First-principles data

[r2SCAN] CoErIn5 (P4/mmm, tetragonal), substitutional Cu impurity at the Co site (CuCo), 1/4 substitution (remark: doubtful): N(E) within ~0.4 eV of EF = 0.663 states/eV per atom, spin polarization near the Fermi level = -41.88 %, total spin moment ms of the cell = 10.71 μB
[HSE03] As2MgPd7Sb2 (C2/m, monoclinic), substitutional Pb impurity at the As site (PbAs), 1/8 substitution: N(E) within ~0.4 eV of EF = 0.380 states/eV per atom
[PBEsol] Pd2Y3 (P4/mbm, tetragonal), neutral Y interstitial (Y(i)), 30-atom host supercell (remark: doubtful: a label or description may not fit the structure that was computed): N(E) within ~0.4 eV of EF = 0.945 states/eV per atom
[PBEsol] MoNi5 (Cmmm, orthorhombic), substitutional Pd impurity at the Ni site (PdNi) (site 3 of 3), 1/30 substitution: N(E) within ~0.4 eV of EF = 1.062 states/eV per atom
[WC] Ti2Co3Al3 (P4mm): N(E) within ~0.4 eV of EF = 0.642 states/eV per atom
[MVS] CaYPd5Ge2 (P4/mmm): N(E) within ~0.4 eV of EF = 0.465 states/eV per atom
[TM] NiRhScZn (F-43m, cubic): N(E) within ~0.4 eV of EF = 0.475 states/eV per atom
[PBEsol] A15 PdV3, substitutional Mn impurity at the vanadium site (Mn(V)), 1/24 substitution: N(E) within ~0.4 eV of EF = 1.317 states/eV per atom, spin polarization near the Fermi level = -0.46 %, largest atomic spin magnetic moment = 1.921 μB